DFT results

Formula; Symmetry; Functional; Result
tetragonal CuAu₆In; P4/mmm, tetragonal; r2SCAN meta-GGA; electronic density of states N(EF) with SO coupling 0.32 per eV per atom
triclinic Ru₂Rh₅Pt₂; P-1, triclinic; r2SCAN meta-GGA; calculated band-gap energy 0.00 eV
tetragonal PtAgAuZn; P4mm, tetragonal; r2SCAN meta-GGA; "interband contribution to ε2 at 3 eV 7.7; interband contribution to ε2 at 5 eV 5.4"
cubic LiHfRhSn; F-43m, cubic; r2SCAN meta-GGA; "shortest Hf–Rh bond length 2.77 Å; shortest Li–Sn bond length 2.77 Å"
trigonal SrBr₂·6H₂O; P321, trigonal; GW (G₀W₀@r2SCAN); calculated band-gap energy 7.30 eV
cubic HgGa₂O₄; Fd-3m, cubic; r2SCAN meta-GGA; "average Bader volume of Hg 19.6 Å³; average Bader volume of Ga 7.4 Å³; average Bader volume of O 11.9 Å³"
tetragonal Co₂AgAl₃; P4/mmm, tetragonal; r2SCAN meta-GGA; "rigidity modulus 81.9 GPa; Young's modulus of elasticity 206 GPa; Poisson ratio (ν) 0.26; density ρ 6.53 g/cm3; incompressibility K 142 GPa; universal anisotropy 0.43"
trigonal Y₃Se₂; P-3m1, trigonal; r2SCAN+rVV10; "Y 4d electron count per atom (filled states) 2.1; centroid of the occupied Y 4d PDOS (EF = 0) -2.67 eV; Se 4p electron count per atom (filled states) 4.6; centroid of the occupied Se 4p PDOS (EF = 0) -5.11 eV"
Na3CaEu2BiSb2; Amm2; HSE06 hybrid DFT; calculated direct band gap 1.14 eV
rhombohedral Y₄TeS₂; R-3m, rhombohedral; r2SCAN+rVV10; "reflectance at 450 nm 28 %; reflectance at 550 nm 46 %; reflectance at 633 nm 50 %; reflectance at 650 nm 50 %"
orthorhombic ScZr₂Fe; Immm, orthorhombic; r2SCAN meta-GGA; formation enthalpy 0.02 eV/atom
orthorhombic HfTaNb₆; Amm2, orthorhombic; r2SCAN meta-GGA; formation enthalpy 0.04 eV/atom